{"formula": "tetragonal ZrZnAl2", "sg": "P4/mmm", "xc": "HSE", "remark": "doubtful", "average vF [10⁵ m/s]": 10.02}
{"formula": "monoclinic AuGeAs2", "sg": "C2/m", "case": "at 20 GPa", "xc": "r²SCAN", "remark": "doubtful", "average vF [10⁵ m/s]": 10.54}
{"formula": "Zr3In", "sg": "Pmmm", "xc": "HSE", "remark": "doubtful", "average vF [10⁵ m/s]": 3.315}
{"formula": "tetragonal PtGe", "sg": "P4/nmm", "xc": "TM", "remark": "doubtful", "average vF [10⁵ m/s]": 8.299}
{"formula": "monoclinic BaPtSb2", "sg": "P2/m", "case": "on the lattice of BaPtAs2", "xc": "GGA-PBEsol", "remark": "doubtful: two programs disagree under PBEsol", "average vF [10⁵ m/s]": 6.585, "Drude ħω_p (rms average over x, y and z) [eV]": 3.613, "direction-averaged ρλ [10⁻¹⁶ Ω m²]": 31.59}
{"formula": "rhombohedral BaSrPtZn", "sg": "R3m", "xc": "GGA-PBEsol", "remark": "doubtful", "average vF [10⁵ m/s]": 3.077}
{"formula": "hexagonal LiMg", "sg": "P-6m2", "xc": "vdW-DF", "remark": "doubtful", "average vF [10⁵ m/s]": 8.533}
{"formula": "PdAg", "sg": "Pmmn", "xc": "GGA-PBEsol", "remark": "doubtful", "average vF [10⁵ m/s]": 3.677}
{"formula": "cubic MoGe", "sg": "Pm-3m", "xc": "MS2", "remark": "doubtful", "average vF [10⁵ m/s]": 4.081}
{"formula": "Sc2GaAl", "sg": "Fm-3m", "xc": "DFT-LDA", "remark": "doubtful", "average vF [10⁵ m/s]": 3.472}
{"formula": "tetragonal CaMgLaAg", "sg": "P4mm", "xc": "r2SCAN+SOC", "remark": "doubtful", "average vF [10⁵ m/s]": 3.403}
{"formula": "Y2TeSe", "sg": "R3m", "case": "+1.5% uniaxial strain along [11-20], other dimensions held", "xc": "r²SCAN", "remark": "doubtful", "average vF [10⁵ m/s]": 2.803}
{"formula": "FeSi", "sg": "Pm-3m", "case": "-1% biaxial strain in the (111) plane", "xc": "r²SCAN", "remark": "doubtful", "average vF [10⁵ m/s]": 1.437}
{"formula": "cubic Hf2PdIr", "sg": "Fm-3m", "xc": "DFT-LDA", "remark": "doubtful", "average vF [10⁵ m/s]": 4.944}
{"formula": "Sc2RuNi", "sg": "P4/mmm", "xc": "WC", "remark": "doubtful", "average vF [10⁵ m/s]": 3.848}
{"formula": "cubic SrCaZnGa", "sg": "F-43m", "xc": "HSE", "remark": "doubtful", "average vF [10⁵ m/s]": 7.459}
{"formula": "Sc2AuIn", "sg": "P4/mmm", "xc": "GGA-PBEsol", "remark": "doubtful", "average vF [10⁵ m/s]": 3.178}
{"formula": "CsCl-type RhMg", "sg": "Pm-3m", "xc": "DFT-LDA", "average vF [10⁵ m/s]": 5.601}
{"formula": "HfNb2Au", "sg": "P4/mmm", "xc": "MS-B86bl", "remark": "doubtful", "average vF [10⁵ m/s]": 3.147}
{"formula": "tetragonal WRuNi2", "sg": "P4/mmm", "xc": "GGA-PBEsol", "remark": "doubtful", "average vF [10⁵ m/s]": 2.683}
{"formula": "YGe3", "sg": "Pm-3m", "xc": "TM", "remark": "doubtful", "average vF [10⁵ m/s]": 7.408}
{"formula": "cubic Au3Rh", "sg": "Pm-3m", "xc": "DFT-LDA", "average vF [10⁵ m/s]": 3.557, "isotropic shear modulus μ (Hill approximation) [GPa]": 32.03, "Young's modulus (Voigt–Reuss–Hill average) [GPa]": 91.43, "stiffness matrix element C11 [GPa]": 222.1, "stiffness matrix element C12 [GPa]": 202.7, "stiffness matrix element C44 [GPa]": 67.11}
{"formula": "tetragonal Sc2RhAu", "sg": "P4/mmm", "xc": "HSE", "average vF [10⁵ m/s]": 6.616, "isotropic shear modulus μ (Hill approximation) [GPa]": 48.72, "Young's modulus (Voigt–Reuss–Hill average) [GPa]": 129.6, "stiffness matrix element C11 [GPa]": 209.3, "stiffness matrix element C12 [GPa]": 73.86, "stiffness matrix element C13 [GPa]": 105.2}
{"formula": "tetragonal ordered Mg0.5Zn0.5Cu", "sg": "P4/mmm", "xc": "HSE", "remark": "doubtful", "average vF [10⁵ m/s]": 13.40}